Simulation summary

When CsPtCoF6 (space group Imma) is calculated with PBE+U, the unit-cell parameter a is 7.374 Å, the b lattice parameter is 8.306 Å and the c-axis lattice parameter is 10.37 Å.
We ran GGA-PBE on ordered Ga₀.₅Al₀.₅N (space group P3m1, No. 156) (biaxially strained by -1% in the (0001) plane) and found that its hole conductivity effective mass (directional harmonic mean) is 0.597 m₀.
We ran rev-vdW-DF2 on ordered W₀.₅Mo₀.₅Se₀.₅Te₁.₅ (space group P3m1, No. 156) (biaxially strained by -1% in the (0001) plane) and found that its strain energy Es is 2.654 meV atom⁻¹ and its average in-plane stress (tensile positive) is -1.726 GPa.
We ran GLLB-SC on NaScHf2O6 (space group Pmm2) and found that its computed electronic band gap is 6.06 eV.